First-principles data

When Ra₂LaMoO₆ (Fm3̄m, #225) ((001) in-plane biaxial strain of -0.5%) is calculated with r²SCAN+SOC, the electronic DOS in a window of about ±0.2 eV centered on the Fermi energy is 0.417 states/eV per atom, the strain energy is 0.751 meV/atom and the average of the two in-plane principal stresses (tension taken as positive) is -1.471 GPa.

We ran PBEsol on LiBaInBi₂ (I4̄m2, #119) and found that its electronic DOS in a window of about ±0.2 eV centered on the Fermi energy is 0.131 states/eV per atom.

When ordered Ge₀.₅Sn₀.₅ (Pmna, #53) is calculated with r2SCAN, the electronic DOS in a window of about ±0.2 eV centered on the Fermi energy is 0.068 states/eV per atom.

When Ba2CuAgGe6 (Amm2) is calculated with PBEsol, the electronic DOS in a window of about ±0.2 eV centered on the Fermi energy is 0.230 states/eV per atom.

We ran PBEsol on TaNb4CN4 (P3m1) and found that its electronic DOS in a window of about ±0.2 eV centered on the Fermi energy is 0.302 states/eV per atom, its Hill shear modulus is 207.3 GPa, its Hill-averaged Young's modulus is 514.5 GPa, its stiffness matrix element C11 is 577.7 GPa, its stiffness matrix element C12 is 227.4 GPa and its stiffness matrix element C13 is 140.0 GPa.

When Sr₂FeO₂F₂ (I4/mmm, #139) (uniaxial ε_[110] = -3.6%, ε⊥ = 0) is calculated with PBEsol, the electronic DOS in a window of about ±0.2 eV centered on the Fermi energy is 0.329 states/eV per atom, the spin polarization near the Fermi level is -61.18 % and the maximum local spin moment is 2.389 Bohr magnetons.

We ran PBEsol on TaW₂Mo₂ (I4/mmm, #139) and found that its electronic DOS in a window of about ±0.2 eV centered on the Fermi energy is 0.377 states/eV per atom, its Hill shear modulus is 130.9 GPa, its Hill-averaged Young's modulus is 340.1 GPa, its stiffness matrix element C11 is 493.1 GPa, its stiffness matrix element C12 is 179.2 GPa and its stiffness matrix element C13 is 179.8 GPa.

We ran r2SCAN on AlHfBi (P4/nmm, #129) and found that its electronic DOS in a window of about ±0.2 eV centered on the Fermi energy is 0.328 states/eV per atom.

When Lu₂PdAg (P4/mmm, #123) (+1.5% uniaxial strain parallel to [110]) is calculated with vdW-DF2 (remark: doubtful), the electronic DOS in a window of about ±0.2 eV centered on the Fermi energy is 0.630 states/eV per atom and the mean magnitude of the group velocity on the Fermi surface is 6.047 10⁵ m/s.

We ran HSE06 on V₂TaC₂ (C2/c, #15) and found that its electronic DOS in a window of about ±0.2 eV centered on the Fermi energy is 0.349 states/eV per atom.

We ran LAK on WH (P63/mmc) (-4.5% biaxial strain in the (0001) plane, other dimensions held) and found that its electronic DOS in a window of about ±0.2 eV centered on the Fermi energy is 0.318 states/eV per atom, its mean magnitude of the group velocity on the Fermi surface is 5.302 10⁵ m/s, its strain energy is 91.89 meV/atom and its average of the two in-plane principal stresses (tension taken as positive) is -39.35 GPa.

When MgCuZnCdSe₄ (I4̄, #82) (4 GPa) is calculated with LDA, the electronic DOS in a window of about ±0.2 eV centered on the Fermi energy is 0.530 states/eV per atom.

When Mg6RuIn2 (P-62m) is calculated with MS1, the electronic DOS in a window of about ±0.2 eV centered on the Fermi energy is 0.479 states/eV per atom.

When VAl (Cmmm, #65) is calculated with LDA, the electronic DOS in a window of about ±0.2 eV centered on the Fermi energy is 0.606 states/eV per atom and the mean magnitude of the group velocity on the Fermi surface is 3.806 10⁵ m/s.

When NbCu₂Al (P4mm, #99) is calculated with HSE03, the electronic DOS in a window of about ±0.2 eV centered on the Fermi energy is 0.310 states/eV per atom and the mean magnitude of the group velocity on the Fermi surface is 6.665 10⁵ m/s.

We ran PBEsol on Au₂Cu₂SnSb (I4mm, #107) and found that its electronic DOS in a window of about ±0.2 eV centered on the Fermi energy is 0.311 states/eV per atom.